Computed values

O/Ru(0001) (30 L O2 at 400 K); kinetic Monte Carlo on BEEF-vdW (VASP, hop ceiling: 10); oxygen coverage: 0.72 ML
S for Si in plane 4 (site 1, with 4 Si as neighbours) at a contact of amorphous Ti0.50Si0.50 on Si, wide sample 9; r²SCAN; volume added by the dopant: -0.939 Å³; energy left once the dopant is taken out: 2e-05 eV; volume change left once the dopant is taken out, in size: 0.038 Å³